Formula; Case; Theory; Remark; DOS(EF) of cation plane 7 [per eV per cation]; DOS(EF) of cation plane 8 [per eV per cation]; DOS(EF) of cation plane 9 [per eV per cation]; DOS(EF) of cation plane 10 [per eV per cation]; DOS(EF) of cation plane 11 [per eV per cation]; DOS(EF) of cation plane 12 [per eV per cation]
polar tetragonal (P4mm) PbTiO3(001) slab between the (001) faces of two short-circuited aluminum electrodes; 16 cation planes thick, ending in TiO2 below and PbO above, fcc Al strained to fit the film, abrupt single-domain model, polarized away from the top interface, planes counted from the interface that the polarization points away from; r2SCAN+rVV10; "not checked against measurements; an electrode reconstructed"; 0.0016; 0.17; 0.0037; 0.42; 0.0058; 0.65